Simulation summary

r2SCAN meta-GGA run on SrRhCoP2 in I-4m2 finished: density of states within about 0.2 eV of the Fermi level = 0.714 states/eV per atom